Within HSE06 + SOC, In0.5Ga0.5As/AlAs0.625Sb0.375 on InP(001) is found to have an E_c(AlAs₀.₆₂₅Sb₀.₃₇₅) - E_c(In₀.₅Ga₀.₅As) of 0.775 eV, an E_v(In₀.₅Ga₀.₅As) - E_v(AlAs₀.₆₂₅Sb₀.₃₇₅) of 0.096 eV, a calculated energy gap of In₀.₅Ga₀.₅As of 0.652 eV and a calculated energy gap of AlAs₀.₆₂₅Sb₀.₃₇₅ of 1.523 eV.
Within HSE06 + SOC, the ZnCdSe (Zn fraction 0.3125)/CdMgSe (Cd fraction 0.125) heterojunction, (110) orientation, at the in-plane lattice constant of InP is found to have an E_c(Cd₀.₁₂₅Mg₀.₈₇₅Se) - E_c(Zn₀.₃₁₂₅Cd₀.₆₈₇₅Se) of 0.862 eV, an E_v(Zn₀.₃₁₂₅Cd₀.₆₈₇₅Se) - E_v(Cd₀.₁₂₅Mg₀.₈₇₅Se) of 0.729 eV, a calculated energy gap of Zn₀.₃₁₂₅Cd₀.₆₈₇₅Se of 1.565 eV and a calculated energy gap of Cd₀.₁₂₅Mg₀.₈₇₅Se of 3.155 eV.